DFT results

CuZn, thin (110)-oriented layer, thickness ~8 Å, Ag replacing the outermost Cu atoms by DFT (PBE) -> average nearest-neighbor distance 2.604 Å, out-of-plane distance between the outermost atoms 7.255 Å, d<sub>NN</sub> between a substituted site and the rest of the film 2.602 Å
GaAs (gallium(III) arsenide), thin (10-10)-oriented layer, thickness ~10 Å, N replacing the outermost As atoms by DFT (PBEsol) -> average nearest-neighbor distance 2.197 Å, out-of-plane distance between the outermost atoms 6.578 Å, d<sub>NN</sub> between a substituted site and the rest of the film 1.842 Å
TiTaSiGe (Cm), (010) surface, 3.6 Å film by DFT (PBE) -> average nearest-neighbor distance 2.570 Å, z<sub>max</sub> − z<sub>min</sub> of the slab's atomic positions 2.173 Å, shortest interatomic contact 2.555 Å
ordered GaP<sub>0.4</sub>As<sub>0.6</sub> (11-20) surface (R3m), t<sub>film</sub> = 3.9 Å by DFT (PBEsol) -> average nearest-neighbor distance 2.343 Å, z<sub>max</sub> − z<sub>min</sub> of the slab's atomic positions 2.590 Å, shortest interatomic contact 2.285 Å